Calculated properties

formula; space group; case; theory; result
B4V3; Immm, orthorhombic; (001)-plane biaxial strain: +0.8%; PBEsol; "largest B–ligand distance in the first coordination shell 1.761 Å; out-of-plane strain normal to (001) -0.290 %"
CdCoO3; R-3, rhombohedral; -; PBE; ΔEf -0.95 eV atom⁻¹